- amorphous SiO₂ surface with a coverage of 4.1 OH/nm², etch step (*O)Si(OH)3 + H2O(g) → *OH + Si(OH)4(g) (H2O breaking the last Si-O back bond, with a neighbouring group of the surface as the proton's relay; once the site has reacted with 2 H2O), initial coordination shell of the reacting Si: 4 O at 1.62, 1.63, 1.63 and 1.63 Å, scissile bond 1.63 Å, supercell area 1.45 nm²: transition-state theory on HSE06-D3(BJ)//r²SCAN+rVV10 with a ωB97M-V cluster correction (remark: r2SCAN+rVV10 missed its lab check on barriers; one patch of a glass that a learned potential made; one site of one small amorphous model; the surface is metastable, as it has a lower form) log10 of the rate of crossing the barrier in s⁻¹ (from the gas at 1 Torr, per free site, 25 °C) -18.2, log10 of the rate of crossing the barrier in s⁻¹ (from the gas at 1 Torr, per free site, 250 °C) -10.2, log10 of the rate of crossing the barrier in s⁻¹ (from the gas at 1 Torr, per free site, 600 °C) -5.9, log10 of the rate constant of crossing the barrier in s⁻¹ (from the adsorbed state, 25 °C) -17.9, log10 of the rate constant of crossing the barrier in s⁻¹ (from the adsorbed state, 250 °C) -5.6, log10 of the rate constant of crossing the barrier in s⁻¹ (from the adsorbed state, 600 °C) 0.9
- otherwise Cl-terminated Si(001)-(2×1), reaction Si2H6(g) → SiH3* + SiH3* (dissociative adsorption) at the two atoms of one dimer (bare Si and bare Si), surface supercell of 2.36 nm²: transition-state theory on HSE06-D3(BJ)//r²SCAN+rVV10 (remark: r2SCAN+rVV10 missed its lab check on barriers) log10 of the rate of crossing the barrier in s⁻¹ (from the gas at 1 Torr, per free site, 400 °C) 4.1, log10 of the rate of crossing the barrier in s⁻¹ (from the gas at 1 Torr, per free site, 600 °C) 3.6, log10 of the rate of crossing the barrier in s⁻¹ (from the gas at 1 Torr, per free site, 800 °C) 3.3, log10 of the rate of crossing the barrier in s⁻¹ (from the gas at 1 Torr, per free site, 1000 °C) 3.1, log10 of the rate constant of crossing the barrier in s⁻¹ (from the adsorbed state, 400 °C) 9.0, log10 of the rate constant of crossing the barrier in s⁻¹ (from the adsorbed state, 600 °C) 9.7
- Cl-terminated Si(001)-(2×1), reaction GeCl2(g) + Cl* → GeCl3* (insertion in a surface bond) at a surface Ge atom next to Si, simulation cell of area 2.36 nm²: transition-state theory on HSE06-D3(BJ)//r²SCAN+rVV10 with a ωB97M-V cluster correction (remark: not checked against measurements) log10 of the rate of crossing the barrier in s⁻¹ (from the gas at 1 Torr, per free site, 400 °C) -2.9, log10 of the rate of crossing the barrier in s⁻¹ (from the gas at 1 Torr, per free site, 600 °C) -2.0, log10 of the rate of crossing the barrier in s⁻¹ (from the gas at 1 Torr, per free site, 800 °C) -1.3, log10 of the rate of crossing the barrier in s⁻¹ (from the gas at 1 Torr, per free site, 1000 °C) -0.8, log10 of the rate constant of crossing the barrier in s⁻¹ (from the adsorbed state, 400 °C) 5.2, log10 of the rate constant of crossing the barrier in s⁻¹ (from the adsorbed state, 600 °C) 6.7
- Ge(111), with one H on each top Ge atom, etch step (*Ge)3GeH + H2O(g) → (*Ge)3Ge(OH) + H2(g) (H2O replacing H), 1.25 nm² cell: transition-state theory on HSE06-D3(BJ)//r²SCAN+rVV10 (remark: r2SCAN+rVV10 missed its lab check on barriers) log10 of the rate of crossing the barrier in s⁻¹ (from the gas at 1 Torr, per free site, 25 °C) -25.0, log10 of the rate of crossing the barrier in s⁻¹ (from the gas at 1 Torr, per free site, 250 °C) -13.1, log10 of the rate of crossing the barrier in s⁻¹ (from the gas at 1 Torr, per free site, 600 °C) -6.6, log10 of the rate constant of crossing the barrier in s⁻¹ (from the adsorbed state, 25 °C) -18.8